First-principles data

compound; case; method; force on Cl at 14.49 fs (positive back toward the surface) [eV/Å]; force on Cl at 27.71 fs (positive back toward the surface) [eV/Å]; force on Cl at 47.81 fs (positive back toward the surface) [eV/Å]; force on Cl at 73.92 fs (positive back toward the surface) [eV/Å]; force on Cl at 105.18 fs (positive back toward the surface) [eV/Å]
initially clean Pt(111) with 1.2 Cl atoms added per nm²; recoil ejection of Cl from the surface, 0.80 nm² slab at 0 K, outermost Cl with 3 bonds to substrate Pt, launched at 3.014 eV along the outward normal, single run; r2SCAN molecular dynamics; 1.61; 1.63; 1.15; 0.51; 0.24